[r2SCAN+rVV10] α-cristobalite SiO2(101) surface with 4.9 single silanol groups/nm², reaction O-H* + BEt3 → O-BEt2* + C2H6 (first ligand exchange), 1.63 nm² supercell (remark: not checked against measurements): adsorption energy before reaction (negative if bound) = -0.57 eV, reaction energy (from the separated reactants to the separated products) = -1.62 eV, reaction energy (from the separated reactants to the separated products, at the best site found) = -1.69 eV, reaction energy (from the separated reactants to the adsorbed products, before desorption) = -1.92 eV, desorption energy of the gaseous product = 0.30 eV